Calculated properties

According to B3LYP-D4/C-PCM with 12 explicit outer waters, aqueous [Pb(C6H4N3)(H2O)4]⁺ (square pyramidal, singlet, ligand bound by 1 ring N; ligand, in any protonation state: benzotriazole) (remark: a structure keeps a stray imaginary mode) has a mean bond length from Pb to the ligand's ring N of 2.494 Å, a mean bond length from Pb to water of 2.634 Å, a number of hydrogen bonds donated to the outer waters of 5 and a number of hydrogen bonds accepted from the outer waters of 5.